{"compound": "Na6LaSb3", "space_group": "R-3m", "system": "temperature: 300", "method": "DFT (r2SCAN)", "lattice contribution to the thermal conductivity at 300 K, maximized over direction (Boltzmann equation, r2SCAN functional) [W m⁻¹ K⁻¹]": 0.85, "κ_L (avg., isotopically pure, 300 K, r2SCAN-BTE) [W m⁻¹ K⁻¹]": 0.80, "proportion of heat-carrying phonon scattering due to four-phonon interactions in an r2SCAN BTE calculation at 300 K [%]": 20.0, "Λ at κ_cum/κ_L = 0.5 (r2SCAN phonon BTE, 300 K) [nm]": 5.6, "lattice thermal conductivity along the a axis at 300 K from the Boltzmann transport equation with r2SCAN [W m⁻¹ K⁻¹]": 0.85, "BTE-calculated b-direction phonon thermal conductivity κ_ph at 300 K in r2SCAN [W m⁻¹ K⁻¹]": 0.85}
{"compound": "Cs3Ag2GaS4", "space_group": "No. 14", "system": "temperature: 300", "method": "r2SCAN+rVV10", "lattice contribution to the thermal conductivity at 300 K, maximized over direction (Boltzmann equation, r2SCAN functional) [W m⁻¹ K⁻¹]": 0.31, "κ_L (avg., isotopically pure, 300 K, r2SCAN-BTE) [W m⁻¹ K⁻¹]": 0.28, "proportion of heat-carrying phonon scattering due to four-phonon interactions in an r2SCAN BTE calculation at 300 K [%]": 27.5, "Λ at κ_cum/κ_L = 0.5 (r2SCAN phonon BTE, 300 K) [nm]": 8.2, "lattice thermal conductivity along the a axis at 300 K from the Boltzmann transport equation with r2SCAN [W m⁻¹ K⁻¹]": 0.28, "BTE-calculated b-direction phonon thermal conductivity κ_ph at 300 K in r2SCAN [W m⁻¹ K⁻¹]": 0.31}
{"compound": "NdTiTaO6", "space_group": "No. 33", "system": "temperature: 300", "method": "DFT (r2SCAN)", "lattice contribution to the thermal conductivity at 300 K, maximized over direction (Boltzmann equation, r2SCAN functional) [W m⁻¹ K⁻¹]": 6.90, "κ_L (avg., isotopically pure, 300 K, r2SCAN-BTE) [W m⁻¹ K⁻¹]": 5.08, "proportion of heat-carrying phonon scattering due to four-phonon interactions in an r2SCAN BTE calculation at 300 K [%]": 5.0, "Λ at κ_cum/κ_L = 0.5 (r2SCAN phonon BTE, 300 K) [nm]": 40.4, "lattice thermal conductivity along the a axis at 300 K from the Boltzmann transport equation with r2SCAN [W m⁻¹ K⁻¹]": 3.48, "BTE-calculated b-direction phonon thermal conductivity κ_ph at 300 K in r2SCAN [W m⁻¹ K⁻¹]": 4.65}
{"compound": "MgBe2Se3", "space_group": "No. 9", "method": "DFT (r2SCAN)", "lattice contribution to the thermal conductivity at 300 K, maximized over direction (Boltzmann equation, r2SCAN functional) [W m⁻¹ K⁻¹]": 20.03}
{"compound": "MgB2C2", "space_group": "No. 58", "system": "temperature: 300", "method": "DFT (r2SCAN)", "lattice contribution to the thermal conductivity at 300 K, maximized over direction (Boltzmann equation, r2SCAN functional) [W m⁻¹ K⁻¹]": 81.77, "κ_L (avg., isotopically pure, 300 K, r2SCAN-BTE) [W m⁻¹ K⁻¹]": 56.23, "proportion of heat-carrying phonon scattering due to four-phonon interactions in an r2SCAN BTE calculation at 300 K [%]": 4.3, "Λ at κ_cum/κ_L = 0.5 (r2SCAN phonon BTE, 300 K) [nm]": 22.1, "lattice thermal conductivity along the a axis at 300 K from the Boltzmann transport equation with r2SCAN [W m⁻¹ K⁻¹]": 52.58, "BTE-calculated b-direction phonon thermal conductivity κ_ph at 300 K in r2SCAN [W m⁻¹ K⁻¹]": 12.31}
{"compound": "TiOS", "space_group": "No. 87", "system": "temperature: 300", "method": "r2SCAN+rVV10", "lattice contribution to the thermal conductivity at 300 K, maximized over direction (Boltzmann equation, r2SCAN functional) [W m⁻¹ K⁻¹]": 5.07, "κ_L (avg., isotopically pure, 300 K, r2SCAN-BTE) [W m⁻¹ K⁻¹]": 3.46, "proportion of heat-carrying phonon scattering due to four-phonon interactions in an r2SCAN BTE calculation at 300 K [%]": 11.0, "Λ at κ_cum/κ_L = 0.5 (r2SCAN phonon BTE, 300 K) [nm]": 20.4, "lattice thermal conductivity along the a axis at 300 K from the Boltzmann transport equation with r2SCAN [W m⁻¹ K⁻¹]": 2.64, "BTE-calculated b-direction phonon thermal conductivity κ_ph at 300 K in r2SCAN [W m⁻¹ K⁻¹]": 2.64}
{"compound": "Zn2AsN3", "space_group": "No. 36", "system": "temperature: 300", "method": "DFT (r2SCAN)", "lattice contribution to the thermal conductivity at 300 K, maximized over direction (Boltzmann equation, r2SCAN functional) [W m⁻¹ K⁻¹]": 40.33, "κ_L (avg., isotopically pure, 300 K, r2SCAN-BTE) [W m⁻¹ K⁻¹]": 39.38, "proportion of heat-carrying phonon scattering due to four-phonon interactions in an r2SCAN BTE calculation at 300 K [%]": 4.6, "Λ at κ_cum/κ_L = 0.5 (r2SCAN phonon BTE, 300 K) [nm]": 322.3, "lattice thermal conductivity along the a axis at 300 K from the Boltzmann transport equation with r2SCAN [W m⁻¹ K⁻¹]": 35.86, "BTE-calculated b-direction phonon thermal conductivity κ_ph at 300 K in r2SCAN [W m⁻¹ K⁻¹]": 37.34}
{"compound": "MgTe", "space_group": "No. 216", "system": "temperature: 300", "method": "r2SCAN+rVV10", "lattice contribution to the thermal conductivity at 300 K, maximized over direction (Boltzmann equation, r2SCAN functional) [W m⁻¹ K⁻¹]": 15.37, "κ_L (avg., isotopically pure, 300 K, r2SCAN-BTE) [W m⁻¹ K⁻¹]": 16.14, "proportion of heat-carrying phonon scattering due to four-phonon interactions in an r2SCAN BTE calculation at 300 K [%]": 17.8, "Λ at κ_cum/κ_L = 0.5 (r2SCAN phonon BTE, 300 K) [nm]": 122.6, "lattice thermal conductivity along the a axis at 300 K from the Boltzmann transport equation with r2SCAN [W m⁻¹ K⁻¹]": 15.37, "BTE-calculated b-direction phonon thermal conductivity κ_ph at 300 K in r2SCAN [W m⁻¹ K⁻¹]": 15.37}